When CeRhAs (Pnma) is calculated with DFT (PBEsol), the spin moment of Ce is 0.00 μB.
When magnesium chromite (MgCr2O4) (Cmcm) is calculated with SCAN, the elastic constant C33 is 394 GPa, the elastic constant C44 is 138 GPa and the elastic constant C66 is 131 GPa.
When rock-salt cesium fluoride (Fm-3m) is calculated with PET-OMAD, Reuss's bound at 300 K, on a structure that the potential relaxed and DFT didn't, the bulk modulus is 20 GPa. In the lab, CsF (Fm-3m) shows a bulk modulus of 25 GPa.
When Zn2SiO4 (R-3) is calculated with revPBE+D3, the lattice constant a is 14.037 Å and the lattice constant c is 9.368 Å. In the lab, it shows a = 13.94, c = 9.309 Å (willemite (phenacite type), 298 K, X-ray diffraction).
We ran rev-vdW-DF2 on scheelite SrWO4 (I41/a) and found that its lattice constant a is 5.433 Å and its lattice constant c is 11.964 Å. Experimentally, it has a = 5.417, c = 11.951 Å (scheelite).
When Li2WO3(TeO3) (P21/c) is calculated with r²SCAN+D4, the lattice constant a is 5.373 Å, the lattice constant b is 12.869 Å, the lattice constant c is 8.475 Å and the cell angle β is 124.90 degrees.
We ran r²SCAN+rVV10 on ScPd (Pm-3m) and found that its lattice constant a is 3.282 Å. In experiments on it, a = 3.282 Å (CsCl type).
When FeSb2O4 (P42/mbc) is calculated with BEEF-vdW, the formation energy is -1.2 eV/atom.